With DFT (r2SCAN), we obtain for Zr3C2 (P-3m1, trigonal) a volume of 16 Å³ per atom. With rev-vdW-DF2, we obtain for InAsTe3 (P21/m, monoclinic) a volume of 30 Å³ per atom. With DFT (r2SCAN), we obtain for ZrFe3 (P63/mmc, hexagonal) a volume of 14 Å³ per atom. Calculations on HfNb8Mo7O32 (Fmm2) with r2SCAN+U yield a volume of 12 Å³ per atom.